First-principles data

Calculations on Fe on the Ga site (Fe_Ga) in IGZO [P2/m, #10] (Ga and Zn ordered in rows, charge 0, spin 5/2, about Cs symmetry, nucleus: Zn with 4 O at 1.97 to 2.00 Å, 3.32 Å from the atom with the most spin, mean of 2 alike) with PBEsol on HSE06 geometries (remark: the isotropic part lacks core polarization) yield a ⁶⁷Zn Fermi contact parameter a of 2.14 MHz and a b(⁶⁷Zn) (hyperfine convention A∥ = a + 2b) of 0.33 MHz.
With DFT-HSE06, we obtain for an O vacancy defect (Vac_O) in B4 zinc oxide (charge +1, spin 1/2, about C3v symmetry, nucleus: Zn with 4 O at 1.96 to 2.00 Å, 3.17 Å from the atom with the most spin, mean of 6 alike) (remark: this charge is never the stable one; the isotropic part lacks core polarization) a ⁶⁷Zn Fermi contact parameter a of 2.49 MHz and a b(⁶⁷Zn) (hyperfine convention A∥ = a + 2b) of 0.24 MHz.